Relaxed structures from a DFT study of interstitial Zn at the Ga core of the perfect 60° dislocation in GaAs (F-43m)

They can include metastable forms and reference structures, such as a clean host or a free molecule. Learned potentials proposed many of the starting structures, and made any amorphous part.

The defect in the dipole's cell (As288Ga288Zn, charge +2), relaxed in r2SCAN:
577
Lattice="18.9511 -19.7375 -0.8986 22.6495 19.7375 0.508 0 0 16.0337" pbc="T T T"
As 24.803 -0.396 -0.245
Ga 25.22 -2.828 -0.119
As 22.965 -3.718 -0.001
Ga 18.319 -2.877 -0.008
Ga 23.156 -6.182 0.122
As 16.09 -3.756 0.084
As 20.655 -16.86 0.211
Ga 23.033 -16.032 0.207
As 23.19 -13.564 0.236
Ga 25.552 -12.782 0.25
As 25.6 -10.285 0.225
Ga 20.919 -9.46 0.22
As 20.858 -6.998 0.16
As 27.963 -6.931 0.183
Ga 16.261 -6.195 0.223
As 30.337 -3.433 0.16
Ga 16.136 -16.029 0.27
As 16.278 -13.578 0.329
Ga 18.582 -12.743 0.267
As 18.618 -10.288 0.267
Ga 27.942 -9.46 0.258
Ga 30.3 -5.988 0.259
Ga 14.068 -9.479 0.388
As 14.008 -7.058 0.392
Ga 11.642 -3.019 0.419
As 11.137 -0.644 0.387
As 11.784 -10.286 0.513
Ga 32.89 -2.702 0.491
Ga 9.474 -6.371 0.623
As 7.162 -7.051 0.728
As 9.47 -3.989 0.747
As 40.446 -0.435 0.663
As 33.524 -0.3 0.734
Ga 35.945 0.461 0.694
As 36.47 2.879 0.84
Ga 5.175 -2.861 0.878
Ga 1.217 0.442 1.049
Ga 32.14 3.977 1.009
Ga 34.446 7.048 0.962
As 5.714 -0.445 1.075
Ga 8.137 0.323 1.068
As 8.825 2.737 1.138
As 29.905 3.107 1.146
As 32.132 6.363 1.063
As 11.316 5.993 1.245
Ga 27.563 7.077 1.242
Ga 29.815 10.281 1.167
Ga 11.354 3.436 1.263
Ga 13.65 6.914 1.324
As 13.658 9.441 1.269
As 27.523 9.494 1.26
Ga 16.004 10.268 1.349
Ga 25.336 13.586 1.343
Ga 25.439 3.751 1.412
As 18.402 6.154 1.406
As 25.313 6.192 1.355
Ga 20.707 6.985 1.404
As 20.669 9.445 1.378
Ga 22.975 10.281 1.354
As 23.031 12.736 1.383
As 16.068 12.76 1.354
Ga 18.434 13.555 1.4
As 25.509 16.037 1.422
As 14.441 -0.547 1.54
As 16.246 2.835 1.459
As 23.203 2.873 1.501
Ga 18.545 3.689 1.488
As 18.648 16.019 1.451
Ga 21.024 16.868 1.466
As 21.345 -0.433 1.744
Ga 16.664 0.387 1.664
Ga 23.589 0.441 1.721
As 28.256 -0.322 1.765
As 19.498 -3.719 2.02
As 26.531 -3.665 2.012
Ga 21.759 -2.868 1.976
Ga 28.907 -2.712 2.017
Ga 26.654 -6.2 2.116
Ga 14.925 -2.931 2.071
Ga 30.279 0.907 2.073
Ga 19.55 -16.023 2.223
Ga 22.039 -12.745 2.24
As 22.081 -10.278 2.228
Ga 24.407 -9.48 2.212
As 17.413 -7.016 2.228
As 24.342 -6.999 2.158
Ga 19.686 -6.173 2.156
As 17.214 -16.876 2.261
As 19.711 -13.566 2.264
Ga 15.185 -12.726 2.347
As 29.126 -10.334 2.274
Ga 17.481 -9.461 2.277
As 31.486 -6.896 2.283
As 15.198 -10.293 2.377
Ga 12.867 -6.265 2.414
As 12.745 -3.853 2.402
Ga 10.639 -9.52 2.541
Ga 33.873 -6.139 2.464
As 34.065 -3.645 2.475
As 10.612 -7.123 2.6
Ga 36.521 -2.849 2.566
As 37.003 -0.419 2.686
Ga 39.388 0.43 2.678
Ga 6.075 -6.209 2.756
Ga 8.461 -3.099 2.793
Ga 32.592 0.742 2.77
As 6.16 -3.779 2.857
Ga 35.47 3.8 2.861
As 35.542 6.218 2.945
As 2.281 -0.417 3.048
As 33.176 3.096 2.983
As 9.049 -0.732 3.095
Ga 4.658 0.43 3.078
As 5.21 2.858 3.108
Ga 7.656 3.606 3.137
Ga 30.998 7.12 3.09
As 30.964 9.519 3.148
Ga 28.763 3.909 3.165
As 7.759 6.101 3.16
As 28.719 6.313 3.229
Ga 10.139 6.86 3.231
As 12.664 2.7 3.305
Ga 12.499 10.302 3.257
Ga 26.395 10.305 3.28
As 26.427 12.739 3.33
Ga 13.142 0.228 3.423
As 26.595 2.925 3.424
Ga 14.981 3.632 3.421
As 14.876 6.12 3.352
As 21.879 6.164 3.413
Ga 17.204 6.963 3.397
Ga 24.159 7.01 3.363
As 17.181 9.442 3.361
As 24.113 9.457 3.35
Ga 19.511 10.262 3.383
As 19.578 12.728 3.401
Ga 21.91 13.564 3.397
Ga 24.446 16.888 3.442
As 19.758 2.863 3.518
Ga 22.028 3.712 3.492
As 22.111 16.021 3.462
As 17.888 -0.445 3.716
Ga 20.14 0.419 3.708
Ga 27.03 0.516 3.724
As 24.807 -0.401 3.774
As 22.965 -3.72 4.015
Ga 18.32 -2.877 4.004
Ga 25.226 -2.829 4
Zn 27.948 -4.413 4.074
As 16.09 -3.757 4.093
As 30.256 -3.443 4.149
As 20.653 -16.861 4.221
Ga 23.032 -16.037 4.217
As 23.184 -13.569 4.246
As 25.574 -10.3 4.24
Ga 20.921 -9.46 4.232
As 20.857 -6.998 4.172
As 27.935 -6.97 4.221
Ga 16.261 -6.195 4.232
Ga 23.154 -6.18 4.153
Ga 16.15 -16.018 4.28
As 16.283 -13.57 4.338
Ga 25.547 -12.8 4.262
Ga 18.587 -12.739 4.276
As 18.621 -10.285 4.277
Ga 27.934 -9.597 4.278
Ga 30.352 -6.056 4.28
Ga 14.068 -9.479 4.397
As 14.008 -7.058 4.4
Ga 11.642 -3.02 4.427
As 11.136 -0.644 4.395
As 11.784 -10.286 4.522
Ga 33.345 -2.628 4.549
Ga 9.474 -6.371 4.631
As 7.161 -7.05 4.736
As 40.445 -0.434 4.677
Ga 36.001 0.496 4.708
As 9.469 -3.989 4.755
As 33.581 -0.218 4.754
Ga 5.175 -2.861 4.887
As 36.485 2.906 4.851
Ga 32.14 3.979 5.02
Ga 34.447 7.048 4.972
As 5.713 -0.445 5.085
Ga 8.136 0.322 5.077
Ga 1.216 0.441 5.06
As 8.824 2.736 5.148
As 32.132 6.364 5.071
As 29.903 3.114 5.154
Ga 29.814 10.281 5.175
Ga 11.353 3.434 5.272
As 11.316 5.991 5.258
Ga 13.65 6.91 5.334
Ga 27.562 7.077 5.251
As 13.662 9.439 5.282
As 27.523 9.495 5.268
Ga 25.44 3.751 5.424
As 18.402 6.154 5.415
As 25.312 6.192 5.364
Ga 20.707 6.984 5.413
As 20.669 9.444 5.387
Ga 16.009 10.26 5.359
Ga 22.975 10.281 5.362
As 23.031 12.737 5.392
As 16.08 12.752 5.366
Ga 18.445 13.557 5.41
Ga 25.336 13.587 5.352
As 25.509 16.037 5.432
As 14.441 -0.547 5.549
As 16.246 2.835 5.468
As 23.204 2.87 5.512
Ga 18.545 3.689 5.498
As 18.65 16.021 5.475
Ga 21.026 16.868 5.479
Ga 16.665 0.387 5.674
Ga 23.593 0.437 5.74
As 21.347 -0.434 5.755
As 28.273 -0.336 5.783
As 19.5 -3.719 6.032
Ga 21.761 -2.869 5.994
As 26.562 -3.653 6.098
Ga 14.925 -2.931 6.08
Ga 30.288 0.91 6.059
Ga 19.551 -16.023 6.235
As 22.083 -10.276 6.24
Ga 24.409 -9.474 6.247
As 17.413 -7.015 6.237
As 24.355 -6.994 6.172
Ga 19.686 -6.172 6.17
Ga 28.962 -2.712 6.184
As 17.215 -16.876 6.272
As 19.712 -13.565 6.274
Ga 22.04 -12.744 6.254
As 29.124 -10.332 6.319
Ga 17.481 -9.46 6.287
As 31.488 -6.89 6.336
Ga 26.671 -6.187 6.255
Ga 15.186 -12.725 6.358
As 15.198 -10.293 6.386
Ga 12.867 -6.265 6.422
As 12.745 -3.853 6.41
Ga 10.639 -9.519 6.55
Ga 33.881 -6.142 6.465
As 10.612 -7.123 6.608
As 34.103 -3.655 6.594
Ga 36.54 -2.849 6.608
As 37.005 -0.417 6.707
Ga 39.388 0.43 6.695
Ga 6.075 -6.209 6.765
Ga 8.461 -3.099 6.801
Ga 32.583 0.751 6.817
As 6.16 -3.779 6.866
Ga 35.472 3.802 6.88
As 33.177 3.103 6.994
As 35.542 6.22 6.956
As 9.049 -0.732 7.104
As 2.281 -0.417 7.059
Ga 4.658 0.43 7.088
As 5.211 2.858 7.118
Ga 7.656 3.606 7.148
Ga 30.998 7.12 7.099
Ga 28.761 3.909 7.178
As 7.759 6.101 7.173
As 28.719 6.313 7.237
Ga 10.139 6.861 7.245
As 30.964 9.519 7.157
As 12.664 2.7 7.315
Ga 12.498 10.304 7.266
Ga 26.395 10.305 7.289
As 26.427 12.739 7.339
Ga 13.142 0.228 7.432
As 26.596 2.92 7.433
Ga 14.981 3.632 7.429
As 14.876 6.12 7.362
As 21.879 6.164 7.422
Ga 17.204 6.963 7.407
Ga 24.158 7.01 7.372
As 17.181 9.442 7.374
As 24.112 9.457 7.359
Ga 19.511 10.262 7.391
As 19.579 12.728 7.413
Ga 21.91 13.564 7.407
As 19.758 2.862 7.527
Ga 22.029 3.711 7.501
As 22.112 16.021 7.476
Ga 24.447 16.888 7.452
As 17.889 -0.445 7.726
Ga 20.142 0.418 7.72
Ga 27.044 0.513 7.744
As 24.819 -0.411 7.785
As 22.979 -3.717 8.025
Ga 18.319 -2.877 8.015
As 16.09 -3.756 8.102
Ga 25.244 -2.83 8.113
As 20.656 -16.86 8.231
Ga 23.034 -16.032 8.227
Ga 20.92 -9.458 8.244
As 20.86 -6.997 8.182
As 27.964 -6.931 8.243
Ga 16.261 -6.195 8.241
Ga 23.16 -6.181 8.17
As 30.351 -3.431 8.215
Ga 16.137 -16.029 8.289
As 16.279 -13.577 8.347
As 23.191 -13.564 8.256
Ga 25.552 -12.781 8.272
Ga 18.583 -12.742 8.286
As 18.619 -10.287 8.286
As 25.602 -10.284 8.254
Ga 27.943 -9.458 8.299
Ga 30.302 -5.989 8.3
Ga 14.068 -9.478 8.406
As 14.008 -7.058 8.409
Ga 11.641 -3.02 8.435
As 11.136 -0.645 8.403
As 11.785 -10.285 8.531
Ga 32.902 -2.702 8.538
Ga 9.474 -6.371 8.64
As 7.161 -7.05 8.745
As 40.448 -0.434 8.69
Ga 35.942 0.462 8.719
As 9.469 -3.989 8.763
As 33.521 -0.296 8.766
Ga 5.175 -2.861 8.896
As 36.471 2.88 8.861
Ga 32.141 3.982 9.032
Ga 34.447 7.05 8.982
As 5.713 -0.445 9.094
Ga 8.136 0.323 9.086
Ga 1.217 0.442 9.071
As 32.133 6.366 9.081
As 8.825 2.736 9.158
As 29.907 3.113 9.161
Ga 29.814 10.281 9.183
Ga 11.353 3.436 9.282
As 11.316 5.993 9.271
Ga 13.649 6.915 9.343
Ga 27.562 7.078 9.259
As 13.658 9.442 9.295
As 27.523 9.495 9.277
Ga 25.44 3.751 9.431
As 18.401 6.154 9.425
As 25.313 6.192 9.371
Ga 20.707 6.986 9.421
As 20.669 9.445 9.396
Ga 16.005 10.265 9.37
Ga 22.975 10.281 9.371
As 23.031 12.736 9.402
As 16.071 12.756 9.382
Ga 18.437 13.554 9.42
Ga 25.336 13.586 9.361
As 25.509 16.037 9.442
As 16.246 2.836 9.476
As 23.205 2.869 9.519
Ga 18.545 3.689 9.506
As 18.661 16.017 9.505
Ga 21.031 16.867 9.496
As 14.44 -0.546 9.557
Ga 16.664 0.387 9.681
As 21.353 -0.436 9.762
As 28.276 -0.344 9.794
Ga 23.602 0.435 9.751
As 19.502 -3.719 10.039
Ga 21.767 -2.874 10.005
As 26.603 -3.656 10.077
Ga 14.923 -2.93 10.087
Ga 28.948 -2.749 10.137
Ga 30.275 0.914 10.093
Ga 19.547 -16.023 10.243
As 22.088 -10.273 10.248
Ga 24.414 -9.462 10.246
As 17.413 -7.016 10.245
As 24.379 -6.982 10.18
Ga 19.686 -6.172 10.178
Ga 26.699 -6.142 10.21
As 17.21 -16.879 10.28
As 19.712 -13.565 10.282
Ga 22.04 -12.74 10.261
As 29.118 -10.324 10.314
Ga 17.48 -9.461 10.295
As 31.476 -6.885 10.328
Ga 15.184 -12.726 10.366
As 15.197 -10.294 10.394
Ga 12.867 -6.264 10.431
As 12.744 -3.853 10.419
Ga 33.856 -6.119 10.476
As 34.025 -3.634 10.535
Ga 10.639 -9.519 10.558
As 10.612 -7.122 10.617
Ga 36.469 -2.853 10.597
As 36.985 -0.426 10.711
Ga 39.372 0.427 10.7
Ga 6.076 -6.21 10.774
Ga 8.462 -3.098 10.81
Ga 32.577 0.743 10.815
As 6.161 -3.78 10.874
Ga 35.47 3.798 10.885
As 33.177 3.095 11.002
As 35.542 6.217 10.964
As 9.05 -0.731 11.112
As 2.283 -0.417 11.068
Ga 4.659 0.432 11.097
As 5.212 2.86 11.127
Ga 30.997 7.121 11.108
Ga 7.656 3.611 11.156
Ga 28.762 3.91 11.182
As 7.761 6.106 11.181
As 28.719 6.314 11.245
As 30.964 9.52 11.165
As 12.664 2.701 11.323
Ga 10.137 6.878 11.252
Ga 12.485 10.315 11.276
Ga 26.395 10.305 11.298
As 26.428 12.739 11.348
Ga 13.142 0.229 11.44
As 26.597 2.922 11.439
Ga 14.981 3.634 11.437
As 14.875 6.122 11.371
As 21.879 6.166 11.429
Ga 17.202 6.966 11.415
Ga 24.159 7.011 11.379
As 17.179 9.444 11.383
As 24.113 9.457 11.367
Ga 19.51 10.263 11.401
As 19.576 12.728 11.423
Ga 21.908 13.563 11.417
As 19.758 2.863 11.534
Ga 22.028 3.713 11.505
As 22.114 16.019 11.49
Ga 24.448 16.888 11.464
As 17.888 -0.444 11.732
Ga 20.142 0.418 11.722
Ga 27.033 0.512 11.738
As 24.815 -0.422 11.79
As 22.999 -3.708 12.03
Ga 18.317 -2.877 12.018
Ga 25.294 -2.857 12.023
As 16.088 -3.756 12.109
As 20.653 -16.861 12.238
Ga 23.032 -16.031 12.234
Ga 20.921 -9.457 12.248
As 20.864 -6.995 12.187
As 27.955 -6.92 12.229
Ga 16.26 -6.195 12.248
Ga 23.164 -6.172 12.163
As 30.337 -3.427 12.205
Ga 16.133 -16.031 12.297
As 23.191 -13.562 12.263
Ga 25.552 -12.775 12.278
Ga 18.582 -12.742 12.293
As 18.62 -10.287 12.293
As 25.604 -10.28 12.256
Ga 27.946 -9.447 12.294
Ga 30.294 -5.984 12.295
As 16.278 -13.579 12.355
Ga 14.067 -9.479 12.413
As 14.007 -7.058 12.417
Ga 11.642 -3.019 12.444
As 11.137 -0.644 12.412
As 11.784 -10.286 12.539
Ga 32.888 -2.724 12.528
Ga 9.474 -6.37 12.648
As 40.439 -0.436 12.693
Ga 35.929 0.456 12.724
As 7.162 -7.05 12.753
As 9.47 -3.989 12.772
As 33.514 -0.309 12.768
Ga 5.178 -2.861 12.905
As 36.469 2.875 12.867
Ga 32.141 3.979 13.037
Ga 34.447 7.048 12.989
As 5.716 -0.445 13.102
Ga 8.138 0.324 13.094
Ga 1.212 0.442 13.076
As 32.133 6.364 13.088
As 8.825 2.738 13.165
As 29.906 3.113 13.168
Ga 29.815 10.282 13.192
Ga 11.353 3.441 13.289
As 11.315 5.997 13.275
Ga 27.563 7.076 13.268
As 13.655 9.445 13.299
As 27.523 9.494 13.286
Ga 25.439 3.753 13.434
As 18.402 6.155 13.432
As 25.313 6.194 13.379
Ga 13.647 6.919 13.351
Ga 20.707 6.985 13.429
As 20.669 9.444 13.404
Ga 16 10.272 13.376
Ga 22.975 10.28 13.379
As 23.031 12.735 13.41
As 16.064 12.763 13.384
Ga 18.428 13.559 13.427
Ga 25.336 13.586 13.369
As 25.513 16.036 13.45
As 16.246 2.835 13.484
As 23.203 2.875 13.524
Ga 18.545 3.69 13.513
As 18.629 16.023 13.492
Ga 21.009 16.867 13.497
As 14.441 -0.546 13.565
Ga 16.664 0.387 13.688
Ga 23.593 0.443 13.736
As 21.348 -0.434 13.766
As 28.273 -0.345 13.791
As 19.498 -3.719 14.043
Ga 21.761 -2.873 13.989
As 26.601 -3.658 14.062
Ga 14.924 -2.93 14.096
Ga 28.942 -2.749 14.123
Ga 30.274 0.913 14.094
Ga 19.547 -16.023 14.25
Ga 24.414 -9.463 14.245
As 24.378 -6.983 14.18
Ga 19.685 -6.173 14.18
Ga 26.696 -6.143 14.197
As 17.209 -16.88 14.287
As 19.712 -13.565 14.289
Ga 22.04 -12.74 14.267
As 22.088 -10.273 14.254
As 29.118 -10.324 14.314
Ga 17.48 -9.461 14.302
As 17.412 -7.016 14.252
As 31.474 -6.885 14.326
Ga 15.184 -12.727 14.373
As 15.197 -10.294 14.402
Ga 12.867 -6.264 14.439
As 12.745 -3.853 14.427
Ga 33.854 -6.119 14.483
As 34.019 -3.633 14.54
Ga 10.639 -9.519 14.566
As 10.612 -7.123 14.625
Ga 36.465 -2.853 14.6
As 36.985 -0.427 14.714
Ga 39.372 0.426 14.705
Ga 6.076 -6.21 14.782
Ga 8.463 -3.098 14.819
Ga 32.578 0.743 14.809
As 6.162 -3.78 14.883
Ga 35.469 3.797 14.889
As 33.176 3.094 15.008
As 35.542 6.216 14.971
As 9.051 -0.731 15.12
As 2.282 -0.418 15.073
Ga 4.659 0.432 15.103
As 5.211 2.86 15.133
Ga 30.998 7.12 15.115
Ga 7.656 3.611 15.163
Ga 28.764 3.908 15.189
As 7.76 6.106 15.186
As 30.965 9.519 15.174
As 12.665 2.701 15.33
As 28.72 6.312 15.255
Ga 10.137 6.878 15.256
Ga 12.484 10.315 15.281
Ga 26.395 10.304 15.306
Ga 13.142 0.229 15.448
As 26.595 2.927 15.446
Ga 14.981 3.633 15.445
As 14.876 6.122 15.377
As 21.879 6.165 15.438
Ga 17.202 6.966 15.422
Ga 24.159 7.01 15.388
As 17.178 9.445 15.387
As 24.113 9.456 15.376
Ga 19.509 10.263 15.408
As 19.574 12.729 15.426
As 26.428 12.738 15.356
Ga 21.907 13.563 15.423
As 19.758 2.863 15.542
Ga 22.028 3.713 15.513
As 22.11 16.02 15.486
Ga 24.445 16.888 15.467
As 17.888 -0.445 15.74
Ga 20.14 0.419 15.728
Ga 27.031 0.518 15.726
